Simulation summary

triclinic Rh2Cl2I3Br (space group P1) / HSE06+D3 / mean bond length at the Br site for 2-fold coordination: 2.501 Å
orthorhombic ordered ZnBr1.75Cl0.25 (space group Fmm2) / r2SCAN+D3(BJ) / mean bond length at the Br site for 2-fold coordination: 2.416 Å
RbGaGeBr2Cl4 (space group C2) / DFT-PBEsol / mean bond length at the Br site for 2-fold coordination: 2.664 Å / mean bond length at the Cl site for 2-fold coordination: 2.512 Å
monoclinic CsRbLi2BrCl3 (space group Cm) / hybrid DFT (HSE06) / mean bond length at the Br site for 2-fold coordination: 2.534 Å / mean bond length at the Cl site for 2-fold coordination: 2.411 Å
CaMgTl2Br3Cl3 (space group P1) / DFT-PBEsol / mean bond length at the Br site for 2-fold coordination: 2.772 Å
triclinic Sc2Cl2I3Br (space group P1) / HSE06+D3 / mean bond length at the Br site for 2-fold coordination: 2.659 Å
monoclinic HfSe2Br2 (space group C2/m) / r2SCAN+D3(BJ) / mean bond length at the Br site for 2-fold coordination: 2.749 Å
triclinic CaTlSbBr5Cl (space group P1) / DFT (r2SCAN) / mean bond length at the Br site for 2-fold coordination: 2.861 Å
triclinic ordered PtI0.5Br1.5 (space group P1) / DFT (r2SCAN) / mean bond length at the Br site for 2-fold coordination: 2.459 Å
monoclinic Cd3SbBrCl2 (space group Pm) / hybrid DFT (HSE06) / mean bond length at the Br site for 2-fold coordination: 2.638 Å / mean bond length at the Cl site for 2-fold coordination: 2.697 Å